When cyclo[C(CCH)CHCHCHCHCH]* + O* → cyclo[C(CCH)CCHCHCHCH]* + OH* on Mo(110) is calculated with harmonic transition-state theory on rev-vdW-DF2 (remark: this method missed its lab check on barriers), the log10 of the forward reaction rate per site in s⁻¹ at unit coverages and 200 °C is -4.6, the log10 of the forward reaction rate per site in s⁻¹ at unit coverages and 300 °C is -1.5, the log10 of the forward reaction rate per site in s⁻¹ at unit coverages and 400 °C is 0.6 and the common logarithm of the rate constant of the back reaction in s⁻¹ per site, at 300 °C and unit coverages is 9.5.
We ran harmonic transition-state theory on RPBE//rev-vdW-DF2 on the reaction (CH3)3CNH2* → (CH3)3CNH* + H* on Si-terminated Mo3Si(110) and found that its decadic logarithm of the forward rate coefficient in s⁻¹ at 200 °C is 1.3, its decadic logarithm of the forward rate coefficient in s⁻¹ at 300 °C is 3.4, its decadic logarithm of the forward rate coefficient in s⁻¹ at 400 °C is 5.0, its common logarithm of the rate constant of the back reaction in s⁻¹ per site, at 300 °C and unit coverages is 4.8 and its reactive sticking coefficient at 300 °C (log10) is -12.4.
When the reaction Co(CH3CH(CH2)NC(CH3)NCH(CH3)CH3)(iPr-amd)* → Co(iPr-amd)* + CH3CH(CH2)NC(CH3)NCH(CH3)CH3* on Co/Si-terminated CoSi(100) (iPr-amd: N,N'-diisopropylacetamidinate) is calculated with harmonic transition-state theory on optB88-vdW//rev-vdW-DF2 (remark: the same calculation in rev-vdW-DF2 missed its lab check on barriers; the barrier may be far too high, as the path may not begin at the reactant's lowest pose; an earlier saddle may be higher; no saddle was found on the path), the decadic logarithm of the forward rate coefficient in s⁻¹ at 200 °C is 5.6, the decadic logarithm of the forward rate coefficient in s⁻¹ at 300 °C is 7.1, the decadic logarithm of the forward rate coefficient in s⁻¹ at 400 °C is 8.2 and the common logarithm of the rate constant of the back reaction in s⁻¹ per site, at 300 °C and unit coverages is 0.5.
When AlHF_ad → AlH_ad + F_ad on Al-terminated γ-TiAl (110) is calculated with harmonic transition-state theory on optB88-vdW//rev-vdW-DF2 (remark: the same calculation in rev-vdW-DF2 missed its lab check on barriers), the decadic logarithm of the forward rate coefficient in s⁻¹ at 200 °C is 8.1, the decadic logarithm of the forward rate coefficient in s⁻¹ at 300 °C is 8.9, the decadic logarithm of the forward rate coefficient in s⁻¹ at 400 °C is 9.6 and the common logarithm of the rate constant of the back reaction in s⁻¹ per site, at 300 °C and unit coverages is 11.0.